DFT results

polar orthorhombic Pca2_1 phase of ZrO2 with 12.5% of its cations replaced by Y plane by plane in adjacent planes normal to its a axis and 3.12% of its O sites vacant for charge compensation, Zr28Y4O62 supercell, zero stress by r²SCAN+rVV10 (remark: the polar phase is strongly distorted) → ECN(Y) 6.7, average bond length of Y 2.286 angstrom, ECN(Zr) 6.6, average bond length of Zr 2.143 angstrom, ECN(O) 3.4, average bond length of O 2.156 angstrom